Calculations on a C atom (in C4H12NO3Si; bonded to N and 3 C) of the adsorbed product of the step O-SiH2(NHtBu)* + O3 → O-SiH(NHtBu)(OOOH)* (earlier: SiH2(NHtBu)2 binds at O-H and loses NHtBu as tBuNH2) on OH-terminated α-cristobalite SiO2(101) bearing 4.9 single Si–OH groups per square nanometer (adsorbate coverage of 0.61 per nm²) with r2SCAN on r2SCAN+rVV10 geometries (remark: the product may have lower forms) yield a ground-state Bader charge of C of 0.38 e, a QTAIM charge of C in the presence of the core hole, including the hole's charge of -0.70 e and a Bader electrons gained by the adsorbate upon core-hole creation (overestimates the charge transfer) of 0.09.